At the DFT-r2SCAN level, the (001) surface of SrZnCl4 [I41/a] shows a surface energy of 0.25 J/m².
At the DFT-r2SCAN level, the (131) surface of Li4CoTeO6 [C2] (remark: may be polar) shows a surface energy of 0.90 J/m².